Relaxed structures from a DFT study of the aqueous cleavage of the Sn-O bond of Sn(OH)3-OSn(OH)3 (a cluster model of SnO2) by HF with H3O⁺; 3 further explicit waters, its parts already together

They can include metastable forms and fragments. Learned potentials proposed many of the starting structures.

An intermediate (1 F, 16 H, 11 O and 2 Sn atoms, charge +1, singlet), relaxed in B3LYP-D4 in a continuum of water:
30
pbc="F F F"
O 2.208 -0.851 -0.99
Sn 0.942 -1.177 0.605
O -0.375 -1.992 -0.745
O 2.266 -0.996 2.111
O 0.204 0.694 0.612
Sn -0.548 1.714 -0.882
O -0.615 -1.717 2.099
O -0.982 2.926 -2.401
O -1.392 -0.003 -1.901
F -2.312 1.949 0.083
O 1.35 1.377 -1.934
O 1.625 -3.321 0.798
O 0.265 3.507 0.159
O -2.711 -0.156 1.833
H 1.778 0.488 -1.632
H -1.06 -2.529 -0.317
H 2.345 -0.063 2.366
H -1.43 -1.12 2.009
H -1.874 3.298 -2.306
H -1.022 -0.892 -1.5
H -1.241 -0.018 -2.862
H -2.574 0.593 1.211
H 1.3 1.373 -2.905
H -3.491 -0.625 1.499
H 0.952 -3.994 0.591
H 2.004 -3.568 1.66
H 0.624 4.213 -0.408
H 0.939 3.318 0.836
H -0.307 -1.634 3.018
H 3.135 -0.792 -0.708

The products' complex (1 F, 16 H, 11 O and 2 Sn atoms, charge +1, singlet), relaxed in B3LYP-D4 in a continuum of water:
30
pbc="F F F"
O 0.954 -1.561 -0.224
Sn -0.534 -1.955 1.132
O 0.689 -3.178 2.176
O -2.214 -2.588 2.052
O -0.294 -0.182 2.153
Sn 0.639 2.386 -0.642
O 2.515 2.88 -1.116
O 1.005 0.51 -1.597
O 0.02 3.17 -2.632
F 0.162 4.159 0.15
O -1.035 -3.562 -0.405
O -1.251 1.709 -0.477
O 1.163 1.604 1.263
O -1.784 -0.778 -0.225
H 1.832 -1.753 0.143
H 0.208 -3.61 2.899
H -2.973 -2.038 1.802
H 2.693 3.81 -0.901
H 0.987 -0.364 -0.992
H -0.774 2.763 -3.024
H -0.168 -0.312 3.107
H -0.26 -3.958 -0.84
H 0.704 3.173 -3.325
H -1.561 -4.301 -0.053
H -1.784 2.252 0.127
H 1.824 0.484 -2.12
H 0.556 0.813 1.659
H 2.096 1.348 1.354
H -1.865 -1.14 -1.123
H -1.552 0.217 -0.32

The reactants' complex (1 F, 16 H, 11 O and 2 Sn atoms, charge +1, singlet), relaxed in B3LYP-D4 in a continuum of water:
30
pbc="F F F"
O 0.849 -0.584 2.452
Sn 1.928 0.15 0.68
O 3.732 -0.54 1.254
O 2.065 2.013 1.436
O -0.046 0.756 0.132
Sn -1.853 -0.236 -0.168
O 1.556 -1.622 -0.278
O -0.836 -2.01 -0.813
O -3.679 -0.858 -0.674
F 0.592 0.639 -2.952
O -1.639 0.557 -2.118
O 2.459 0.846 -1.32
O -1.648 -0.815 1.763
O -2.744 1.68 0.486
H 1.209 -1.401 2.837
H 4.194 0.102 1.816
H 2.971 2.2 1.729
H -0.947 -2.216 -1.758
H 0.2 -1.929 -0.62
H -4.102 -1.336 0.059
H -3.464 2.028 -0.071
H -0.612 0.584 -2.515
H -2.226 0.162 -2.784
H -0.029 1.641 -0.267
H 1.688 0.77 -2.002
H 2.76 1.77 -1.336
H -2.1 -1.653 1.952
H -0.139 -0.75 2.265
H 1.994 -2.368 0.162
H -2.133 2.422 0.65
